Simulation summary

[r²SCAN+rVV10] V₂O₅(001) with a PrCuS₂(001) overlayer: work of separation per unit area = 0.808 J m-2, shortest interatomic distance across the interface = 2.39 Å, interface dipole potential = -2.06 eV
[r²SCAN+rVV10] P42/mnm CrO2(101) on P63/mmc Zn(0001): work of separation per unit area = 1.65 J m-2, shortest interatomic distance across the interface = 1.95 Å, work function difference (CrO₂ minus Zn) = 1.56 eV
[r²SCAN+rVV10] Pd₃B(010) with a Pd(111) overlayer: work of separation per unit area = 2.98 J m-2, shortest interatomic distance across the interface = 2.61 Å, work function difference (Pd minus Pd₃B) = 0.932 eV
[r²SCAN+rVV10] C2/m Ga2O3(100) on C2/m Ga4GeO8(001): work of separation per unit area = 1.51 J m-2, shortest interatomic distance across the interface = 1.86 Å, interface dipole potential = -1.22 eV
[r²SCAN+rVV10] Fm-3m BaF2(111) on P63/mmc MoSe2(0001): work of separation per unit area = 0.270 J m-2, shortest interatomic distance across the interface = 3.02 Å, interface dipole potential = -0.00356 eV
[r²SCAN+rVV10] LaOBr(001) with a MgO(100) overlayer, fit 2: work of separation per unit area = 0.258 J m-2, shortest interatomic distance across the interface = 3.19 Å, interface dipole potential = 0.0522 eV
[r²SCAN+rVV10] Fm-3m MgO(100) on R-3m CdCN2(11-20): work of separation per unit area = 0.755 J m-2, shortest interatomic distance across the interface = 2.32 Å, interface dipole potential = -0.359 eV
[r²SCAN+rVV10] I4mm BaSrTi2O6(100) [perovskite (110)] on F-43m AlSb(110): work of separation per unit area = 1.21 J m-2, shortest interatomic distance across the interface = 1.76 Å, interface dipole potential = -0.850 eV
[r²SCAN+rVV10] AgAlO₂(101̄0) with a NaCl(110) overlayer: work of separation per unit area = 0.376 J m-2, shortest interatomic distance across the interface = 2.34 Å, interface dipole potential = -1.28 eV
[r²SCAN+rVV10] Sr₃SiO(010) with a CdP₂(010) overlayer: work of separation per unit area = 1.60 J m-2, shortest interatomic distance across the interface = 2.21 Å, interface dipole potential = 1.44 eV
[r²SCAN+rVV10] B(112̄0) with a FeCo(110) overlayer (remark: this method failed a lab check: work of separation): work of separation per unit area = 3.44 J m-2
[r²SCAN+rVV10] NaN₃(011̄2) with a MoSe₂(0001) overlayer: work of separation per unit area = 0.250 J m-2, shortest interatomic distance across the interface = 3.28 Å, interface dipole potential = 0.211 eV
[r²SCAN+rVV10] Fm-3m Pd(100) on Fm-3m ScAs(100): work of separation per unit area = 3.32 J m-2, shortest interatomic distance across the interface = 2.65 Å, work function difference (Pd minus ScAs) = 0.855 eV
[r²SCAN+rVV10] TiO(201̄) with a ZrN(100) overlayer: work of separation per unit area = 1.63 J m-2, shortest interatomic distance across the interface = 2.22 Å, work function difference (ZrN minus TiO) = -0.409 eV
[r²SCAN+rVV10] PbTe(100) with a NaF(100) overlayer: work of separation per unit area = 0.286 J m-2, shortest interatomic distance across the interface = 3.00 Å, interface dipole potential = -0.920 eV
[r²SCAN+rVV10] Pnma MoO3(100) on P-31m SrSb2O6(10-12): work of separation per unit area = 0.297 J m-2, shortest interatomic distance across the interface = 2.46 Å, interface dipole potential = -0.229 eV
[r²SCAN+rVV10] SrSe(100) with a NdTe(100) overlayer (remark: this method failed a lab check: work of separation): work of separation per unit area = 0.919 J m-2
[r²SCAN+rVV10] ThS₂(100) with a hexagonal BN(0001) overlayer, fit 2: work of separation per unit area = 0.256 J m-2, shortest interatomic distance across the interface = 3.20 Å, interface dipole potential = -0.269 eV
[r²SCAN+rVV10] hexagonal CuAlO₂(112̄0) with a BaNiO₃(101̄0) overlayer: work of separation per unit area = 0.993 J m-2, shortest interatomic distance across the interface = 1.87 Å, interface dipole potential = -1.95 eV
[r²SCAN+rVV10] Fm-3m PtIn2(110) on P-4m2 InGaSb2(100) [zincblende (110)] (remark: this method failed a lab check: work of separation): work of separation per unit area = 1.30 J m-2
[r²SCAN+rVV10] monoclinic HfO₂(111) with a HfTe₃(001) overlayer (remark: this method failed a lab check: work of separation): work of separation per unit area = 0.440 J m-2
[r²SCAN+rVV10] HfS₂(0001) with a SnS₂(0001) overlayer: work of separation per unit area = 0.295 J m-2, shortest interatomic distance across the interface = 3.68 Å, interface dipole potential = -0.0117 eV
[r²SCAN+rVV10] SiB₃(110) with a KTaO₃(110) overlayer: work of separation per unit area = 1.75 J m-2, shortest interatomic distance across the interface = 1.43 Å, interface dipole potential = -0.796 eV
[r²SCAN+rVV10] P63/mmc Ru(0001) on P4/mcc NbTe4(100): work of separation per unit area = 1.72 J m-2, shortest interatomic distance across the interface = 2.53 Å, work function difference (Ru minus NbTe₄) = 0.346 eV